crystal	symmetry	case	method	remark	result
SiO2(101) (α-cristobalite, single SiOH: 4.9 nm⁻²)	-	surface O atom (bonded to H and Si, and to Sn of the adsorbate; 0.3 Å below the adsorbate-free surface's top heavy atom; one of 2 alike) beside intact adsorbed SnF4, adsorbed at an areal density of 0.61/nm²	r²SCAN ΔSCF on r²SCAN+rVV10 geometries	its lab check passed, but had no case like this	O 1s binding energy (referenced to the vacuum level of the adsorbate-free surface, calibrated to one measured line) 539.73 eV; XPS chemical shift of O 1s from the substrate component 1.76 eV; initial-state contribution to the substrate-referenced oxygen 1s binding-energy shift 1.53 eV; final-state (screening) contribution to the O 1s binding energy shift from the substrate line 0.23 eV
elemental silicon (Si)	Fd-3m	Ga on Si's site at the extrinsic stacking fault on (111), charge state -1	r²SCAN (VASP)	not checked against measurements	ΔE_seg (site adjacent to the fault plane, nearest position, negative = segregation favored) -0.009 eV; segregation energy at the lowest-energy site near the fault (negative = bound) -0.028 eV